Cs2PdH6 [Fm-3m] / HSE06 / calculated lowest direct bandgap 4.417 eV / G_VRH 5.47 GPa / Hill Young's modulus E_H 14.30 GPa / c11 19.83 GPa / c12 8.52 GPa / c44 5.36 GPa
monoclinic C6H5FN2S2 [P2_1/c] / r²SCAN+D3(BJ) / calculated lowest direct bandgap 2.838 eV
trigonal GaAl2P3 [P3m1] / GW (G0W0 from PBE) / calculated lowest direct bandgap 2.920 eV
Ga2S3 [I41md], +2% uniaxial strain along [001] / optB88-vdW / calculated lowest direct bandgap 2.359 eV; vs experiment: unstrained Ga2S3 (Cc): band gap = 3.4 eV
cubic Sr4Ga6O12S [I-43m] / mBJ / calculated lowest direct bandgap 5.053 eV
rhombohedral GeTeF6 [R-3] / PBEsol / calculated lowest direct bandgap 1.390 eV
Sc2Se2Te [Immm], +1% biaxial strain in the (001) plane / LDA / calculated lowest direct bandgap 0.996 eV
C6Cl6 [P21/c] / rVV10 / calculated lowest direct bandgap 3.112 eV
SrAl2S4 [I422] / AM05 / calculated lowest direct bandgap 3.941 eV
rhombohedral CdMg2S2Se [R3m] / CAM-B3LYP / calculated lowest direct bandgap 5.470 eV
tetradymite-type Bi2Te2Se, -1.5% uniaxial strain along [1-100] / HSE06+D3 / calculated lowest direct bandgap 0.684 eV / strain energy E_s 1.346 meV/atom / applied uniaxial stress (σ > 0 for tension) -0.866 GPa; vs experiment: unstrained Bi2Te2Se (R-3m): band gap = 0.3 eV
HI3 [P21/m], at 6 GPa / HSE06+D3 / calculated lowest direct bandgap 0.850 eV
rhombohedral Mg2Cd3S2Te3 [R3m] / HSE06 / calculated lowest direct bandgap 1.325 eV
rhombohedral K2InBiI6 [R3] / HSE06 / calculated lowest direct bandgap 1.883 eV / hole effective mass (harmonic mean over directions) 0.254 m0
rhombohedral MgIn2S4 [R-3m] / LDA (VWN) / calculated lowest direct bandgap 0.837 eV
Al5GaN5As [P1], +2.4% biaxial strain in the (001) plane / DD-PBE0 / calculated lowest direct bandgap 2.000 eV